Computed values

crystal; space group; system; functional; result
AsFCl2; Cm; at 4.5 GPa; HSE06+D3(BJ); lowest optical phonon at the zone centre (negative if imaginary) 92.58 cm⁻¹
NaLiSn2Br6; R3; -; GGA-PBEsol; elastic Debye temperature 119.7 K
β-cristobalite SiO2; I-42d; +1% uniaxial strain along [100]; mBEEF; "energy relative to the unstrained cell 0.116 meV/atom; uniaxial stress, positive in tension 0.757 GPa"
Mg2AgAlSe4; I-42m; +2.4% biaxial strain in the (001) plane; PET-OMAD-S (machine-learned potential); volume 25.4 Å³ per atom